formula, method, remark, segregation energy relative to the same defect in bulk TiN (negative = favourable) [eV]
diffusion of the Ti self-interstitial along the Σ3 (111)[1-10] symmetric tilt grain boundary in rock-salt TiN, RPBE, not checked against measurements, -1.47